First-principles data

Within PET-MAD-S 1.6 (machine-learned potential), orthorhombic Ag2Cu7Al3 (space group Imm2, orthorhombic) is found to have a bulk modulus of 125 GPa.
Within HSE06, Pt-site Cu (CuPt) in orthorhombic NbPtSi (space group Pnma, orthorhombic) (substitution level 1/8) (remark: doubtful: it includes the strain energy of another functional's geometry) is found to have a substitution energy of 1.28 eV.
Within r2SCAN, the (10-10) facet of hexagonal Ca2Pd (space group P-62m, hexagonal) (film 13.6 angstroms in thickness) is found to have a surface energy of 0.51 J/m2.
Within HSE06, MgCu5 (space group F-43m) is found to have a density of states within about 0.4 eV of the Fermi level of 0.257 states/eV per atom.